Simulation summary

* cubic molybdenum (Im-3m), substitutional silver: LAK + defect scattering theory residual resistivity in the dilute limit 6.26 μΩ cm per at.%
* unsupported (001) nanosheet of 6 cation layers taken from the θ polymorph of Al2O3 (C2/m), indexed on a 11.8 × 2.9 × 5.6 Å cell, 2×1 cell, with 1 × (3 O replaced by 2 N) on each face per 34 Å² cell: r2SCAN+rVV10 (remark: not checked against measurements) mean bond length of N bound to 4 cations (at the surface) 1.91 Å, mean Bader charge of N bound to 4 cations (at the surface) -2.40 e, mean bond length of O bound to 2 cations (at the surface) 1.78 Å, mean Bader charge of O bound to 2 cations (at the surface) -1.61 e, mean bond length of O bound to 3 cations (at the surface) 1.87 Å, mean Bader charge of O bound to 3 cations (at the surface) -1.67 e
* adsorbed PO on Co(0001): rev-vdW-DF2 (remark: this method missed its lab check) formation energy (against H2O(g), PH3(g) and H2(g)) -1.52 eV
* the gas-phase dissociation WF5(OSiMe3)⁺ → WF5⁺ + OSiMe3: ωB97M-V//ωB97X-D3(BJ) (remark: not checked against measurements) dissociation energy at 0 K 3.76 eV
* reaction Al(CH3)3* → Al(CH3)2* + CH3* on Al/Ni-terminated NiAl(110) precovered with 7.5 CH3 per nm², slab area 0.94 × 10⁻¹⁴ cm² per cell: r2SCAN+rVV10//rev-vdW-DF2 (remark: the same calculation in rev-vdW-DF2 missed its lab check on clean surfaces' barriers; the barrier may be too high, as the path starts above the reactants' lowest state; the saddle has no imaginary mode on a rigid slab; it binds differently on the clean surface) energy of the transition state less that on the clean surface, both relative to the gas 1.42 eV
* Si(111) covered by 1 ML H (one per top Si atom), etch step (*Si)SiHF2 → *SiF + SiHF(g) (SiHF leaving), periodic surface cell, 1.15 nm² in area: RPBE//r2SCAN+rVV10 (remark: r2SCAN+rVV10 missed its lab check on barriers; the products lie above the transition state; the saddle covers only part of the step; the saddle may be that of another motion) activation barrier 2.31 eV, overall barrier (largest rise from any state to a later one, desorption included) 2.31 eV
* low quartz (silicon(IV) oxide), magnesium–tin complex (Mg_Si–Sn_Si), spin magnetic moments of 1 and 0 μB in charge states +1 and 0, respectively: r²SCAN (remark: it has rearranged away from the named sites; the same atoms are lower as another defect) mass-weighted displacement ΔQ between the charge states (+1/0) 4.54 amu^½ Å, largest displacement of an atom between the charge states (+1/0) 0.52 Å
* OH-terminated wurtzite ZnO(0001) (5.6 bridging OH nm⁻²), band of the bend of OH bonded to three Zn (the higher in wavenumber of 2 such; 2 modes per cell) at the reacting site before the step O-H* + SiMe3(NMe2) → O-SiMe3* + HNMe2, computational cell 1.1 nm² in area: rev-vdW-DF2 (remark: such values missed their lab check in r2SCAN+rVV10; the slab has an unscreened polarization field) harmonic wavenumber (intensity-weighted mean) 584 cm-1
* ZrI2 adsorbed on Si-terminated ZrSi2(021) (axes c < a < b): rev-vdW-DF2 shortest bond from adsorbate Zr to surface Si 2.56 Å, shortest bond from adsorbate Zr to surface Zr 3.20 Å, shortest bond from adsorbate I to surface Zr 3.23 Å, longest Zr-I bond length within the adsorbate 2.83 Å
* 2H-aluminium nitride, nitrogen-site germanium, minimum-energy configuration at every charge state: r²SCAN (remark: not checked against measurements) transition level above valence band (+1/0) 1.80 eV, pressure coefficient of the transition level's height above the valence band (+1/0) 8 meV/GPa, pressure coefficient of the transition level's depth below the conduction band (+1/0) 34 meV/GPa
* Cl at an interstitial site in low-density amorphous InGaZnO4, ρ = 5.24 g cm⁻³, form at this site for q = -1: chloride ion, bonds: Cl–Zn 2.47 Å and Cl–In 2.68 Å, EC − EF = 0 eV, reference: ½Cl2: r²SCAN (remark: a learned potential made the glass; not checked against measurements; one site in one model) formation energy (charge -1) -1.42 eV
* RuAl (Pm-3m), Sn on Al's site: r2SCAN + defect scattering theory (remark: not checked against measurements) residual resistivity in the dilute limit 0.257 μΩ cm per at.%